At the r2SCAN+rVV10 level, LiPd(10-11) on top of MgI2(0001) shows a d_min (film–substrate) of 2.85 angstrom and an interface dipole of 0.73 eV.

According to r2SCAN+rVV10, Ti3AlC(110) on top of ilmenite-type CaSnO3(01-12) has a d_min (film–substrate) of 1.86 angstrom and an interface dipole of 0.64 eV.

At the r2SCAN+rVV10 level, KPrS2(10-14) on top of B6As(10-11) shows a d_min (film–substrate) of 1.91 angstrom and an interface dipole of -2.35 eV.

According to r2SCAN+rVV10, Fm-3m Ir(110) on F-43m BAs(110) has a d_min (film–substrate) of 2.03 angstrom and an interface dipole of 0.00 eV.

According to r2SCAN+rVV10, HoMg(100) on top of ZrOS(100) has a d_min (film–substrate) of 2.22 angstrom and an interface dipole of -1.67 eV.

At the r2SCAN+rVV10 level, Cmcm CaAg(010) on P42/nmc HfO2(100) shows a d_min (film–substrate) of 2.24 angstrom and an interface dipole of 0.35 eV.

According to r2SCAN+rVV10, Fddd TiGe2(111) on I-42d CuAlS2(101) has a d_min (film–substrate) of 2.35 angstrom and an interface dipole of -0.29 eV.

According to r2SCAN+rVV10, TiN(100) on top of InSe(0001) (P63/mmc) has a d_min (film–substrate) of 3.01 angstrom and an interface dipole of -1.33 eV.